First-principles data

ordered Sc2Hf0.5Zr0.5 (C2/c, monoclinic)
functional: DFT (r2SCAN)
bulk modulus B: 67 GPa

YNiIrGe2 (P4/nmm, tetragonal)
functional: DFT (r2SCAN)
per-atom electron population of the occupied Ge(4s) states: 1.4
normalized first moment of the occupied Ge 4s projected density of states about E_F: -9.52 eV
per-atom electron population of the occupied Ge(4p) states: 3.0
normalized first moment of the occupied Ge 4p projected density of states about E_F: -3.97 eV